Calculated properties

Compound & Symmetry & System & Functional & Remark & Result \\
\hline
CsLaS2 & R-3m, no. 166 & - & r²SCAN & - & atomic volume 32.9 A^3/atom \\
Ag2AlFeS4 & I-4, no. 82 & - & GGA-PBEsol & - & atomic volume 20.4 A^3/atom \\
Sc4RuCo & I422, no. 97 & - & HSE06 & - & E_f -0.31 eV atom⁻¹ \\
VAgAu & C2/m, no. 12 & 2 + 2 superlattice & MS-B86bl & doubtful: it includes the strain energy of another functional's geometry & E_f 0.14 eV atom⁻¹ \\
TaNbB4 & P6/mmm, no. 191 & 2 + 2 superlattice & PET-OMAD-S (machine-learned potential) & - & stiffness matrix element C44 221.8 GPa; Poisson's ratio νH in the Hill approximation 0.212; speed of sound (longitudinal, polycrystalline) 7.276 km/s; speed of sound (shear waves, polycrystal) 4.397 km/s; Debye temperature derived from elastic moduli 693.9 K \\
ZrTiSi2 & Pmn2_1, no. 31 & - & GGA-PBEsol & - & E_f -0.92 eV atom⁻¹ \\
Ge2SnPbC2 & Pmm2, no. 25 & 2 + 2 superlattice & HSE06 & doubtful: the cells may differ in a second way, such as a distortion that only some of them made, so their differences needn't come from the stated change & mean density of states in a window of roughly ±0.4 eV centred on EF 0.232 states/eV per atom \\
Mg2TiNb2In & Amm2, no. 38 & 1 + 1 superlattice & r²SCAN & - & mean density of states in a window of roughly ±0.4 eV centred on EF 0.888 states/eV per atom \\